DFT results

| compound | space group | theory | λ_dip (reflectance) [nm] | reflectance at the dip [%] |
|---|---|---|---|---|
| orthorhombic VCr3Mn4 | Pmmm, no. 47 | r2SCAN meta-GGA | 460 | 43 |
| SmRh | Pm-3m | r2SCAN meta-GGA | 450 | 40 |
| monoclinic La4Bi2SbN2 | C2/m, no. 12 | r2SCAN+rVV10 | 440 | 36 |
| orthorhombic MgHfZn3 | Cmcm, no. 63 | r2SCAN meta-GGA | 550 | 56 |
| hexagonal YPtCu | P-6m2, no. 187 | r2SCAN meta-GGA | 700 | 46 |
| ScPt | Pnma | r2SCAN meta-GGA | 690 | 45 |
| orthorhombic Sr2Au3Al | Pmm2, no. 25 | r2SCAN meta-GGA | 570 | 46 |
| orthorhombic ZrRuRhPt | Pmmm, no. 47 | r2SCAN meta-GGA | 560 | 49 |
| Fe3Ni4Al | I4/mmm | r2SCAN meta-GGA | 720 | 55 |
| cubic Gd3In | Pm-3m, no. 221 | r2SCAN meta-GGA | 390 | 39 |
| NdRuGe | P4/nmm | r2SCAN meta-GGA | 420 | 39 |
| hexagonal La2Pd2GeAs | P-6m2, no. 187 | r2SCAN meta-GGA | 520 | 33 |
| hexagonal Ti3Ni2Zn3 | P-62m, no. 189 | r2SCAN meta-GGA | 480 | 48 |
| orthorhombic HfIrAl | Pnma, no. 62 | r2SCAN meta-GGA | 480 | 46 |
| W2Ru3Os3 | Pm | r2SCAN meta-GGA | 630 | 54 |
| cubic YMgZnAl | F-43m, no. 216 | r2SCAN meta-GGA | 670 | 42 |
| orthorhombic ScNiB4 | Pbam, no. 55 | r2SCAN meta-GGA | 510 | 38 |
| hexagonal Ru5Pt | P-62m, no. 189 | r2SCAN meta-GGA | 490 | 70 |
| rhombohedral Sc2PS | R-3m, no. 166 | r2SCAN meta-GGA | 750 | 13 |
| hexagonal ordered TiSb0.5P0.5 | P63/mmc, no. 194 | r2SCAN meta-GGA | 550 | 42 |
| orthorhombic Cu2IrO6 | Pnnm, no. 58 | r2SCAN meta-GGA | 720 | 51 |
| orthorhombic Y3Ir2Sn3 | Cmcm, no. 63 | r2SCAN meta-GGA | 580 | 40 |
| Y2P | R-3m | r2SCAN+rVV10 | 570 | 26 |
| hexagonal Y3Mg3Au2Zn | P-62m, no. 189 | r2SCAN meta-GGA | 460 | 57 |